Simulation summary

With RPBE, we obtain for Si₃Ge₂Sn(112̄0) surface (space group P3m1, trigonal) (6.1 Å film, hydrogen-capped) an ionization potential (IP) of 4.70 eV.
Calculations on Zn substituting for In in a sheet of InGaSe2 (1 in 8) with r²SCAN+rVV10 (remark: doubtful) yield an ionization potential (IP) of 5.47 eV.